Calculated properties

Compound; Case; Method; Remark; Result
hydroxylated bixbyite In2O3(111), with 3.4 bridging OH per nm²; "surface O atom (bonded to In, and to Ti of the adsorbate; 0.6 Å above the adsorbate-free surface's top heavy atom) beside the adsorbed product of the step O-H* + Ti(OiPr)4 → O-Ti(OiPr)3* + iPrOH, coverage 0.56 per nm²"; PBEsol ΔSCF on r²SCAN+rVV10 geometries; "its lab check passed, but had no case like this; the product may have lower forms"; "O 1s BE (vs. E_vac of the adsorbate-free surface, one-point calibration to experiment) 534.55 eV; O 1s binding energy shift relative to the substrate peak 0.50 eV"
fluorinated monoclinic HfO₂(001) surface with 7.6 bridging F atoms per nm²; "surface O atom (bonded to 2 Hf, and to Mo of the adsorbate; 0.1 Å above the adsorbate-free surface's top heavy atom) beside reacted MoF6 (split into F5Mo (on Hf and O) and F (on Hf)), adsorbate coverage of 0.95 per nm²"; r²SCAN ΔSCF on r²SCAN+rVV10 geometries; "its lab check passed, but had no case like this; one of several forms of this termination; the surface is metastable, as it has a lower form; other products may be lower"; "O 1s BE (vs. E_vac of the adsorbate-free surface, one-point calibration to experiment) 537.92 eV; O 1s binding energy shift relative to the substrate peak 1.48 eV; ΔBE_initial(O 1s) vs. substrate peak 1.49 eV; final-state (screening) contribution to the O 1s binding energy shift from the substrate line -0.01 eV"
bare hexagonal La2O3(0001); "surface O atom (bonded to H and 3 La; donating an H bond to O; 0.4 Å above the adsorbate-free surface's top heavy atom) beside reacted HCOOH (split into CHO2 (on La) and H (on O)), coverage 0.83 per nm²"; r²SCAN ΔSCF on r²SCAN+rVV10 geometries; "its lab check passed, but had no case like this; other products may be lower; a little less sure, as it converged slowly"; O 1s BE (vs. E_vac of the adsorbate-free surface, one-point calibration to experiment) 535.79 eV
clean GaN(101̄0); "O atom (in O4Ru; bonded to Ru, and to Ga of the surface) of reacted RuO4 (split into O3Ru (on Ga and N) and O (on Ga)), adsorbate coverage of 1.01 per nm²"; PBEsol ΔSCF on r²SCAN+rVV10 geometries; "its lab check passed, but had no case like this; other products may be lower; less sure, as electrons probably drifted into a level that the hole pulls down"; O 1s BE (vs. E_vac of the adsorbate-free surface, one-point calibration to experiment) 535.45 eV
hydroxylated α-Al2O3(0001), with 15.3 bridging OH per nm²; "surface O atom (bonded to H, and to Ta of the adsorbate; donating an H bond to O; 1.1 Å above the adsorbate-free surface's top heavy atom) beside reacted TaBr5 (turned into Br5HOTa (with OH from the slab, with no bond to the surface)), coverage 0.73 per nm²"; PBEsol ΔSCF on r²SCAN+rVV10 geometries; "its lab check passed, but had no case like this; other products may be lower"; "O 1s BE (vs. E_vac of the adsorbate-free surface, one-point calibration to experiment) 535.33 eV; O 1s binding energy shift relative to the substrate peak 0.99 eV"
a-SiO₂ with OH coverage of 4.1 nm⁻²; "surface O atom (bonded to Si, and to Ru of the adsorbate; 1.1 Å below the adsorbate-free surface's top heavy atom; one of 2 alike) beside the adsorbed product of the step O-H* + O-Ru(EtCp)* → (O)2Ru* + EtCpH (earlier: Ru(EtCp)(dmpd) binds at O-H and loses dmpd as Hdmpd; dmpd = 2,4-dimethylpentadienyl), adsorbate coverage of 0.69 per nm²"; PBEsol ΔSCF on r²SCAN+rVV10 geometries; "its lab check passed, but had no case like this; one small patch, and a learned potential made the glass; the surface is metastable, as it has a lower form; the product may have lower forms"; "O 1s BE (vs. E_vac of the adsorbate-free surface, one-point calibration to experiment) 536.76 eV; O 1s binding energy shift relative to the substrate peak -1.40 eV"
a-InGaZnO₄ with OH coverage of 6.9 nm⁻²; "surface O atom (bonded to Ga and In, and to Zr of the adsorbate; 0.4 Å below the adsorbate-free surface's top heavy atom) beside the adsorbed product of the step O-Zr(C5H5)(NMe2)2* + H2O → O-Zr(C5H5)(NMe2)(OH)* + HNMe2 (earlier: ZrCp(NMe2)3 binds at O-H and loses NMe2 as HNMe2), adsorbate coverage of 0.86 per nm²"; HSE06 ΔSCF on r²SCAN+rVV10 geometries; "its lab check passed, but had no case like this; one small patch, and a learned potential made the glass; the surface is metastable, as it has a lower form; the product may have lower forms"; "O 1s BE (vs. E_vac of the adsorbate-free surface, one-point calibration to experiment) 534.79 eV; O 1s binding energy shift relative to the substrate peak 0.25 eV"
bare rutile TiO2(110); "surface O atom (bonded to 2 Ti, and to Si of the adsorbate; 0.2 Å above the adsorbate-free surface's top heavy atom) beside the adsorbed product of the step Si2Cl6 → SiCl3* + SiCl3* (SiCl3 = trichlorosilyl), coverage 0.87 per nm²"; HSE06 ΔSCF on r²SCAN+rVV10 geometries; "its lab check passed, but had no case like this; the product may have lower forms"; "O 1s BE (vs. E_vac of the adsorbate-free surface, one-point calibration to experiment) 537.02 eV; O 1s binding energy shift relative to the substrate peak 0.88 eV"
hydroxylated (1̄11) surface of monoclinic ZrO₂ with 4.5 bridging OH groups per nm²; "surface O atom (bonded to Zr, and to Hf of the adsorbate; accepting an H bond from O; 0.4 Å above the adsorbate-free surface's top heavy atom) beside the adsorbed product of the step O-Hf(NEtMe)3* + H2O → O-Hf(NEtMe)2(OH)* + HNEtMe (earlier: Hf(NEtMe)4 binds at O-H and loses NEtMe as HNEtMe), adsorbate coverage of 0.75 per nm²"; PBEsol ΔSCF on r²SCAN+rVV10 geometries; "its lab check passed, but had no case like this; the product may have lower forms"; "O 1s BE (vs. E_vac of the adsorbate-free surface, one-point calibration to experiment) 534.70 eV; O 1s binding energy shift relative to the substrate peak -0.13 eV"
hydroxylated wurtzite ZnO(0001) (5.6 bridging OH/nm²); "surface O atom (bonded to Zn, and to Hf of the adsorbate; 0.6 Å above the adsorbate-free surface's top heavy atom) beside the adsorbed product of the step O-H* + Hf(NMe2)4 → O-Hf(NMe2)3* + HNMe2, adsorbate coverage of 0.92 per nm²"; PBEsol ΔSCF on r²SCAN+rVV10 geometries; "its lab check passed, but had no case like this; the slab has an unscreened polarization field; the slab's own field lowers the top's lines by roughly 0.2 eV against the substrate's; the product may have lower forms"; "O 1s BE (vs. E_vac of the adsorbate-free surface, one-point calibration to experiment) 532.60 eV; O 1s binding energy shift relative to the substrate peak -0.92 eV"
θ-TaN(0001), with a full layer of NH in the places of the next N; "O atom (in ClMoO2; bonded to Mo; accepting 2 H bonds from N; one of 2 alike) of the adsorbed product of the step N-H* + MoO2Cl2 → N-MoO2Cl* + HCl, adsorbate coverage of 1.12 per nm²"; r²SCAN ΔSCF on r²SCAN+rVV10 geometries; "its lab check passed, but had no case like this; an idealized termination; the program warned about the relaxation's electronic state; the slab is probably too thin, so it may be 0.4 eV off; the product may have lower forms"; BE(O 1s) relative to the Fermi edge with single-line experimental calibration 529.83 eV
p(2×2) asymmetric-dimer phase of clean Si₀.₅Ge₀.₅(100); O atom (bonded to 2 H, and to Si of the surface) of intact adsorbed H2O, adsorbate coverage of 0.82 per nm²; HSE06 ΔSCF on r²SCAN+rVV10 geometries; one random arrangement of the alloy; O 1s BE (vs. E_vac of the adsorbate-free surface, one-point calibration to experiment) 539.85 eV
(010)-oriented monoclinic HfO₂ between two (001)-oriented TiN electrodes with O added at an areal density of 3.7 nm⁻²; "O atom (bonded to 1 Ti at 1.87 Å and 2 Hf at 2.07 to 2.27 Å; 2.0 Å from the defect's centre; 2.1 Å into the monoclinic HfO2(010) from the electrode's outer plane) at a Ti vacancy (in the electrode's outer plane) in a stack"; LAK ΔSCF on r²SCAN geometries; "atoms' shifts narrowly missed their lab check; one small model of the interface; includes a wider rearrangement of the stack; atoms move off their sites; the oxide's binding energies are probably too high"; O 1s CEBE (zero at E_F, scale calibrated to one measured line) 530.94 eV
hydroxylated β-Ga₂O₃(010) surface with 5.8 terminal and 5.8 bridging OH groups per nm²; "surface O atom (bonded to H and Ga, and to Al of the adsorbate; 0.1 Å below the adsorbate-free surface's top heavy atom; one of 2 alike) beside the adsorbed product of the step O-H* + AlMe3 → O-AlMe2* + CH4, adsorbate coverage of 0.73 per nm²"; PBEsol ΔSCF on r²SCAN+rVV10 geometries; "its lab check passed, but had no case like this; the product may have lower forms"; "O 1s BE (vs. E_vac of the adsorbate-free surface, one-point calibration to experiment) 536.73 eV; O 1s binding energy shift relative to the substrate peak 0.96 eV"
bare Ni(111); "O atom (in CO; bonded to C) of reacted Mo(CO)6 (split into C5MoO5 (on Ni) and CO (on Ni)), coverage 1.20 per nm²"; RPBE ΔSCF on r²SCAN+rVV10 geometries; "its lab check passed, but had no case like this; other products may be lower"; BE(O 1s) relative to the Fermi edge with single-line experimental calibration 530.71 eV
amorphous HfO2 between Ti3AlC(001) electrodes; "added O atom (bonded to 1 Al at 1.85 Å, 1 Hf at 2.02 Å and 2 Ti at 2.22 to 2.36 Å; 1.2 Å outside the electrode's outer plane) at interstitial O (1.2 Å outside the electrode's outer plane) in a stack"; LAK ΔSCF on r²SCAN geometries; "atoms' shifts narrowly missed their lab check; one small model of the interface; includes a wider rearrangement of the stack; the stack's own moments are left out; the oxide's binding energies are probably too high"; O 1s CEBE (zero at E_F, scale calibrated to one measured line) 530.90 eV
(2×1)-reconstructed Ge(100) surface with one Ge–OH and one Ge–H per dimer, all Ge–OH on the same side of the row; "O atom (in C5H2F6O2; bonded to H and C; accepting an H bond from O, donating an H bond to O) of reacted hexafluoroacetylacetone (enol) (turned into C5H3F6O3 (with OH from the slab, on Ge)), adsorbate coverage of 0.78 per nm²"; HSE06 ΔSCF on r²SCAN+rVV10 geometries; "its lab check passed, but had no case like this; other products may be lower"; O 1s BE (vs. E_vac of the adsorbate-free surface, one-point calibration to experiment) 538.31 eV